Calculated properties

With HSE06-D3(BJ)//r²SCAN+rVV10, we obtain for the etch step (*Br)2(*O)2(*OH)3YBr → the surface without it + YBr3(g) (YBr3 leaving; once the site has reacted with 3 HBr) on bare bixbyite-type Y₂O₃(111) (1.94 nm² cell) (remark: not checked against measurements) a reaction energy (to the separated products) of 6.20 eV.

Calculations on Au at a substitutional site paired with B at a substitutional site in Si (net spin 2 μB at charge 0 and 3 μB at charge -1) with r2SCAN (remark: the spin is unsure; the pair isn't bound at some charges; such energies were too low in their lab check) yield a vertical emission energy if radiative (electron capture at charge 0) of 0.29 eV, a vertical photoionization energy (electron release from charge -1) of 0.40 eV, a vertical emission energy if radiative (hole capture at charge -1) of 0.37 eV and a vertical photoionization energy (hole release from charge 0) of 0.48 eV.

With r²SCAN+rVV10, we obtain for a surface Hf atom (bonded to 6 O; 0.8 Å below the adsorbate-free surface's top heavy atom) beside intact adsorbed SiH4 on clean monoclinic HfO₂(001) surface (coverage 0.95 per nm²) (remark: the surface is metastable, as it has a lower form; at best metastable, as a reacted form is lower; a bond of the surface opens) a shortest bond length Hf-O of 2.03 Å and a longest bond length Hf-O of 2.21 Å.

Calculations on the band of the Mo-O stretch of O bonded to Co and Mo (one mode per cell) at the reacting site after the step MoO2Cl2 → MoO2Cl* + Cl* on clean (0001) surface of cobalt (0.8 nm² cell) with rev-vdW-DF2 (remark: such values missed their lab check in r2SCAN+rVV10; the product may have lower forms) yield a harmonic wavenumber of 781 cm-1.

With DD-PBE0 on HSE06 geometries, we obtain for Al on Si's site next to B on C's site in 4H-SiC [P63mc] (4H polytype, charge +1, spin 1/2, on the hexagonal site of Si and the quasi-cubic site of C, about Cs symmetry, nucleus: Si with 3 C at 1.86 to 1.90 Å and 1 B at 1.96 Å, 1.96 Å from the atom with the most spin, mean of 2 alike) (remark: this charge is never the stable one; probably depends on the cell's size) a net spin on the atom (in its Voronoi cell) of 0.028 electrons.

Calculations on the oxidative reaction between the HO₂⁻ ion and the Si–H bond of SiH(SiH₃)₂–H (a molecular model of silicon) in aqueous medium (no further explicit waters, etchant at 1 mol/L, multistep oxidation) with ωB97M-V/SMD//B3LYP-D4 (remark: this method missed its lab check; probably too high, as this functional overestimates saddles with a long O-O bond; with so few waters the separated reactants lie too high, so the etchant seems too reactive) yield an electronic energy of the second transition state relative to the separated reactants (H-O forms, Si-H breaks and O-O breaks) of 21.0 kJ/mol.

Calculations on the recoil ejection of MoF6S2 from the surface of single-layer MoS₂ loaded with 5.7 nm⁻² of added F (kick along the outward normal to the group MoF6S2 as a whole, which has 1 Mo-S bond to the surface and whose Mo lies 2.59 Å below the highest atom, 1.40 nm² cell at 0 K) with RPBE on r²SCAN geometries (remark: not checked against measurements) yield a frozen-atom removal energy (to take neutral MoF6S2 far away with every atom frozen) of 0.05 eV.

With B2GP-PLYP-D3(BJ)//ωB97X-D3(BJ), we obtain for the gas-phase dissociative electron attachment e⁻ + InCl2(iPr-amd) → InCl2 + iPr-amd⁻ (iPr-amd: N,N'-diisopropylacetamidinato) (remark: not checked against measurements) a thermochemical threshold energy at 0 K of 1.87 eV.

Calculations on a C atom (in CO; bonded to O, and to Al of the surface) of the adsorbed product of the step Ni(CO)4 → Ni(CO)3* + CO* on clean (111) surface of aluminum (coverage 0.91 per nm²) with RPBE ΔSCF on r²SCAN+rVV10 geometries (remark: not checked against measurements; the product may have lower forms) yield a core-level C 1s binding-energy shift (relative to C bonded to O and Ni in gaseous Ni(CO)4, after adding the adsorbate-free surface's work function) of -4.16 eV.

With HSE06, we obtain for Li replacing Mg paired with a Mg vacancy in MgO (charge 0, spin 1/2, about C2v symmetry, nucleus: Li with 6 O at 1.90 to 2.23 Å, part of the defect, 2.07 Å from the atom with the most spin) an isotropic ⁷Li hyperfine coupling a of -7.05 MHz, an axial ⁷Li hyperfine coupling b (A∥ = a + 2b) of 2.63 MHz, a quadrupole coupling eQVzz/h of ⁷Li of 0.12 MHz, a net spin on the atom (in its Voronoi cell) of 0.006 electrons, a net s spin on the atom (in its PAW sphere) of -0.001 electrons and a net p spin on the atom (in its PAW sphere) of -0.001 electrons.

Calculations on an In atom (bonded to 5 O and 1 H; to 6 O without the defect; 1.97 Å from the defect) at interstitial H (charge -1; as H on metal; nearest metals In at 1.9 Å, In at 2.0 Å, In at 2.2 Å, In at 3.0 Å and Zn at 3.3 Å) in amorphous In-Zn oxide (In:Zn = 2:1) with LAK on r²SCAN geometries (remark: such values missed their lab check, which had only other elements; a learned potential made the glass; usually not the lowest form at this charge; includes a lasting rearrangement of the glass) yield a quadrupole coupling C_Q of ¹¹⁵In of -100 MHz.

With r2SCAN, we obtain for an H atom (neighbours Zn at 1.62 Å (which has 3 O), In at 2.00 Å (5 O); nearest O at 2.62 and 2.86 Å) at an O vacancy holding one H (charge 0; as H on metal; the missing O was bonded to 2 In and 2 Zn; nearest metals Zn at 1.8 Å, In at 2.1 Å, Zn at 2.5 Å, In at 2.5 Å and Zn at 3.7 Å) in amorphous In-Ga-Zn oxide (In:Ga:Zn = 3:1:1) (remark: a learned potential made the glass; it may ionize in a larger cell; this form is never the stable one in HSE06) a net s spin on the atom (in its PAW sphere) of 0.006 electrons.

With ωB97M-V/SMD//B3LYP-D4, we obtain for the H₂O₂-induced oxidation in water of the Ga–As linkage in a Ga(OH)₂(H₂O)–AsH₂ cluster representing GaAs (6 further explicit waters, etchant at 1 mol/L, an alternative to the lowest path found, one-step oxidation) (remark: this method missed its lab check; a closed shell was kept, though an open one is lower; probably too high, as this functional overestimates saddles with a long O-O bond; the metal has fewer neighbors than in many solids, so may react far more easily than its film; the metal may hold too few waters; ωB97M-V's barriers on metals are below measured ones) a Gibbs energy barrier at 25 °C (largest rise from the reactants or any minimum reached first) of 134.2 kJ/mol.

Calculations on a surface F atom (bonded to Al; 0.1 Å below the adsorbate-free surface's top heavy atom; F-Al 1.68 Å) beside intact adsorbed SiH4 on AlN (0001) face with adsorbed fluorine (F/top-layer Al atomic ratio = 0.75) (coverage 1.00 per nm²) with r²SCAN ΔSCF on r²SCAN+rVV10 geometries (remark: its lab check passed, but had no case like this; the slab has an unscreened polarization field; the slab's own field lowers the top's lines by roughly 0.55 eV against the substrate's; a bond of the surface opens) yield a core-level F 1s binding energy (from the vacuum level of the adsorbate-free surface, calibrated to one measured line) of 690.74 eV.

Calculations on the band of the antisymmetric stretch of H bonded to B and Ge (mixed with the symmetric stretch of H bonded to B and Ge; one mode per cell) at the reacting site after the step B2H6(g) → BH3* + BH3(g) (at the two atoms of one dimer (bare Ge and bare Ge)) on otherwise H-covered Ge(001)-2×1 (2.6 nm² cell) with PBEsol (remark: not checked against measurements; the product may have lower forms) yield an infrared intensity (per cell, field normal to the surface) of 2.0 km/mol.

With HSE06-D3(BJ)//r²SCAN+rVV10, we obtain for the ligand transfer F* + AlCl2(CH3) → Cl* + AlFCl(CH3), which hands Cl to a top Al atom (originally bonded to 2 O and 2 F) on fluorinated α-Al2O3(0001), with 10.2 F per nm² (1.37 nm² cell) (remark: not checked against measurements; the starting site has a lower form) an energy of the most strongly bound state found (relative to the separated reactants) of -1.96 eV and a reaction energy (from the most strongly bound state found to the separated products) of 1.88 eV.

Calculations on the type-B ledge (close-packed, with a triangular microfacet as its riser) on the (111)-oriented surface of cubic Ni [No. 225] (unreconstructed, one layer high, from the vicinal (221) surface with terraces 7.1 Å wide) with r²SCAN+rVV10 on rescaled PBEsol geometries (remark: such dipoles came out smaller than the few measured ones) yield a step dipole moment per period (positive if it lowers the work function) of 0.158 D.

With r²SCAN+rVV10 with HSE06 band edges, we obtain for interstitial F in stibnite Sb2S3 [Pnma] (remark: a lower state may be missing; the guest may have taken a host atom's site) a transition level above valence band (+3/+1) of 0.51 eV and a transition level below conduction band (+3/+1) of 1.32 eV.

Calculations on a Zn atom (bonded to 3 O and 1 H; to 4 O without the defect; 1.71 Å from the defect) at an O vacancy holding one H (charge -1; as H on metal; the missing O was bonded to 1 In and 3 Zn; nearest metals Zn at 1.7 Å, In at 1.8 Å, Zn at 2.2 Å, Zn at 2.5 Å and Zn at 3.5 Å) in amorphous indium gallium zinc oxide with an atomic ratio of In:Ga:Zn = 1:1:2 with r2SCAN (remark: not checked against measurements; a learned potential made the glass; it may ionize in a larger cell; metals trap two of the electrons, and in HSE06 such forms are almost never as stable as charge +1; without the cell's charged background, about 0.2 eV higher per unit of positive charge; with the core hole its sign may differ) yield an initial-state Zn 1s binding-energy shift (relative to its element's mean in the defect-free film) of 0.46 eV and an initial-state Zn 1s binding-energy shift (relative to the same atom without the defect) of 0.68 eV.

Calculations on interstitial Ir in amorphous Si₂N₂O (charge 0, mean over cells' lowest sites) with r2SCAN (remark: a learned potential made the glass; the guest binds to a flaw of the glass in some cells) yield a Bader charge of Ir of -0.36 e and a net spin moment of 1 μB.

With LC-ωPBE-D3(BJ)/SMD//B3LYP-D4, we obtain for the HF₂⁻-induced splitting of the Si–Si linkage in Si(SiH₃)₂F-SiH₃ (a molecular model of silicon) in water with NH₄⁺ present (3 further explicit waters, etchant at 1 mol/L, its parts already together, associative path) (remark: this method missed its lab check; no saddle was found, so a constrained structure stands in for it) a Gibbs energy of the first transition state relative to the separated reactants (Si-F forms and H transfer, 25 °C) of 48.1 kJ/mol.

Calculations on a Ga atom (bonded to 4 O; 3.13 Å from the defect) at an O vacancy (charge 0; the missing O was bonded to 3 Ga; nearest metals Ga at 1.6 Å, Ga at 1.7 Å, Ga at 2.3 Å, Ga at 2.9 Å and Ga at 3.1 Å) in amorphous In-Ga oxide (In:Ga = 1:2) with LAK on r²SCAN geometries (remark: such values missed their lab check; a learned potential made the glass) yield a quadrupole coupling C_Q of ⁷¹Ga of 20.0 MHz.

Calculations on the reaction Ru(PhEt)(chd)* → Ru(PhEt)* + chd* on Ru(10-15) precovered with 5.9 CO per nm² (1.69 nm² cell, PhEt: ethylbenzene, chd: 1,3-cyclohexadiene) with rev-vdW-DF2 (remark: this method missed its lab check on clean surfaces' barriers; a bond is so stretched that an adsorbate may be little more than its pieces; an adsorbate's ring lies on the surface, and has nearly left its metal; the barrier may be far too high, as the path may not begin at the reactant's lowest pose; the barrier may be far too high, as the top wasn't joined to the reactant; no saddle, as the path falls straight to the products) yield an energy of the proposed path's top above the adsorbed reactant of 0.68 eV.

Calculations on a tetragonal P4mm PbTiO₃(001) slab between two Co-terminated CoAl(001) contacts held at the same potential (16 cation planes thick, ending in TiO2 below and PbO above, CsCl-type CoAl strained to fit the film, abrupt single-domain model, at the top electrode) with LDA on r²SCAN+rVV10 geometries (remark: the same calculation in r2SCAN+rVV10 missed its lab check; carriers spilled into the film in r2SCAN+rVV10, so barriers and fields reflect a pinned band edge, not the interface; sensitive to spin; includes any change in the interface's bonding) yield a change in the electron barrier on polarization switching (pointing away from the electrode minus toward it) of 0.71 eV.